When BiThZr (I4/mmm) is calculated with r²SCAN+rVV10, the heat of formation is -0.53 eV per atom.
We ran HSE06 on RbHgBr (P4/nmm) and found that its heat of formation is -1.13 eV per atom.
When AuBaPb (P-6m2) is calculated with LDA, the heat of formation is -0.62 eV per atom.
When BF₆K₂Na (Fm-3m) is calculated with r2SCAN, the heat of formation is -2.85 eV per atom.
When F₆PbTi (R-3m) is calculated with r2SCAN, the heat of formation is -3.28 eV per atom.
We ran r2SCAN on columbite-type calcium metaniobate and found that its heat of formation is -3.13 eV per atom. Experimentally, it has a formation enthalpy of -2675.2 kJ/mol (298 K).
When TlAg2AlSe4 (I-4) is calculated with r²SCAN+rVV10, the heat of formation is -0.46 eV per atom.
We ran r2SCAN on La2MgRu3 (R-3m) and found that its heat of formation is -0.12 eV per atom.
When BaHg5Te (P4/nmm) is calculated with r²SCAN+rVV10, the heat of formation is -0.54 eV per atom.
When rock-salt protactinium monocarbide is calculated with r2SCAN, the heat of formation is -0.57 eV per atom.
When Bi₂RbSc₃Te₂ (R-3m) is calculated with PBEsol, the heat of formation is -0.98 eV per atom.
We ran PBEsol on PdSe₆Ta₂ (C2/m) and found that its heat of formation is -0.71 eV per atom.
We ran r²SCAN+rVV10 on Sb₂SiV₄ (I4/mcm) and found that its heat of formation is -0.41 eV per atom.
When Li₆O₄ (P3₁) is calculated with r2SCAN, the heat of formation is -1.72 eV per atom.
When CaCsP (P4/nmm) is calculated with r²SCAN+rVV10, the heat of formation is -1.01 eV per atom.
We ran r2SCAN on B₄MgW (P6/mmm) and found that its heat of formation is -0.26 eV per atom.